First-principles data

| crystal | case | method | remark | result |
|---|---|---|---|---|
| bare W(110) | reaction Hf(NMe2)4 → Hf(NMe2)3* + NMe2* (Hf(NMe2)4 = tetrakis(dimethylamido)hafnium) at a full inhibitor layer of 1,3-diisopropylimidazol-2-ylidene (bound by IiPr → C9H15N2* + ½ H2; 1.3 per nm²), 1.48 nm² cell | rev-vdW-DF2//r²SCAN+rVV10 | not checked against measurements; from a constrained structure, not a true saddle; the top may be a constrained point on the way into the layer | apparent activation energy relative to the separated reactants -0.01 eV; transition-state energy relative to the adsorbed state 0.92 eV; shift of the transition-state energy by the inhibitor, inhibited less uninhibited surface, each at its best site 2.99 eV |
| adsorbate-free Co (0001) facet | C atom (in CH3In; bonded to 3 H and In) of reacted InMe3 (split into CH3In (on Co) and 2 × CH3 (on Co)), surface coverage 1.19 nm⁻² | r²SCAN ΔSCF on r²SCAN+rVV10 geometries | not checked against measurements; other products may be lower; the hole is probably overscreened in this small cell; a charge-transfer final state, so the main line may lie higher | C 1s core-level shift (CLS) referenced to C with 3 H and one In as bonded neighbors in the free TMIn molecule, corrected by adding the work function of the adsorbate-free surface -0.33 eV; final-state (screening) part of the C 1s shift (relative to C bonded to 3 H and In in gaseous InMe3, after adding the adsorbate-free surface's work function) -2.00 eV |
| gas-phase dissociation BH2(OtBu) → BH(OtBu) + H | - | CCSD(T)//ωB97X-D3(BJ) | not checked against measurements | bond strength (BDE, 0 K) 4.39 eV |
| a-SiO2 (4.1 OH/nm²) | reaction O-H* + Ru(EtCp)2 → O-Ru(EtCp)* + EtCpH (Ru(EtCp)2 = bis(ethylcyclopentadienyl)ruthenium) at a full inhibitor layer of CF3COOH (bound by CF3COOH + OH* → C2O2F3* + H2O; 3.4 per nm²), surface cell area 1.45 nm² | r²SCAN+rVV10 | not checked against measurements; a higher saddle may lie on the way; from a constrained structure, not a true saddle; one patch of a glass that a learned potential made; the slab has a lower form | apparent activation energy relative to the separated reactants 2.65 eV |